Computed values

Calculations on Ta₂CoIr₃ [I4₁md] with r²SCAN yield an energy of formation of -0.58 eV/atom. Calculations on Hf₃AsN₃ [P3̄1m] with r²SCAN yield a shear modulus of 59 GPa and a Young's modulus of 155 GPa.